Calculated properties

Si$_{2}$GeO$_{6}$ (C222) by r2SCAN => conduction-band effective mass 0.54 m₀
NbSeSBr2 (C2/m), sheet, 1 layer by PBE+D3(BJ) => conduction-band effective mass 0.86 m₀
Cd$_{9}$Zn$_{2}$HgS$_{12}$ (Cm) by r2SCAN+D4 => conduction-band effective mass 0.16 m₀
LiGaAsI (R3m) by PBE => conduction-band effective mass 0.07 m₀
CdI2-type MgI$_{2}$ by r2SCAN+D3(BJ) => conduction-band effective mass 0.48 m₀
Ga2SeS (P63mc), sheet, 3 layers by LDA => conduction-band effective mass 0.17 m₀
WMo$_{3}$S$_{8}$ (Pmm2) by rev-vdW-DF2 (remark: doubtful) => conduction-band effective mass 0.72 m₀
HfZrGe$_{2}$O$_{8}$ (I$\bar{4}$m2) by LDA => conduction-band effective mass 0.52 m₀
Al$_{5}$PAs$_{4}$ (R3m) by PBEsol => conduction-band effective mass 0.31 m₀
Y2ScInN4 (Cm) by PBE => conduction-band effective mass 0.38 m₀
In$_{3}$AlTe$_{4}$ (Cmcm) by LDA (remark: doubtful: the gap is so narrow that the bands may be inverted) => conduction-band effective mass 0.54 m₀
Cd$_{2}$Zn$_{6}$SeS$_{5}$Te$_{2}$ (Cmm2) by PBE => conduction-band effective mass 0.11 m₀
Mg$_{2}$AsI (R3m) by PBE+D3(BJ) => conduction-band effective mass 0.14 m₀
Si$_{3}$Ge$_{2}$Sn (Cm) by r2SCAN (remark: doubtful: the gap is so narrow that the bands may be inverted) => conduction-band effective mass 0.24 m₀
Lu2VAsO8 (I-4m2) by PBEsol => conduction-band effective mass 2.10 m₀
MgCd$_{4}$ZnSe$_{6}$ (Pm) by LDA => conduction-band effective mass 0.08 m₀
Cs2PtClF5 (I4mm) by r2SCAN+SOC => conduction-band effective mass 1.85 m₀
Ga3Al2P3As2 (Imm2) by PBE (remark: doubtful) => conduction-band effective mass 0.45 m₀
BiSbSeTe$_{2}$ (R3m), freestanding sheet, 3 ML by LDA => conduction-band effective mass 0.08 m₀
YGaInN$_{3}$ (Cc) by PBE => conduction-band effective mass 0.33 m₀
LiAg$_{2}$Br$_{3}$ (Cmmm) by PBE => conduction-band effective mass 0.22 m₀
half-Heusler ZrCoSb (F-43m) by PBEsol => conduction-band effective mass 1.67 m₀
Li$_{3}$P (P6/mmm) by optB88-vdW => conduction-band effective mass 0.36 m₀
Li6CdCl8 (Fm-3m) by PBE+D3(BJ) => conduction-band effective mass 0.49 m₀